formula; case; method; remark; segregation energy from the same sort of site in bulk NiAl (negative if bound) (most stable site) [eV]
substitutional Zn on the Ni site at the Σ5(310)[001] symmetric tilt grain boundary of CsCl-type NiAl; 1.29 solute atoms/nm²; GGA-PBEsol; not checked against measurements; -0.63